We ran r²SCAN on Ti2VGa [Fm-3m] and found that its largest atomic moment is 1.82 μB, its magnetisation is 0.30 T, its size of the spin polarisation at Fermi level is 27 % and its lead of parallel spins over the best other order is 123 meV per magnetic atom.
When Zn2Os2Mn4C [P4/mmm] is calculated with r²SCAN, the largest atomic moment is 3.00 μB, the magnetisation is 1.31 T, the size of the spin polarisation at Fermi level is 11 % and the lead of parallel spins over the best other order is 41 meV per magnetic atom.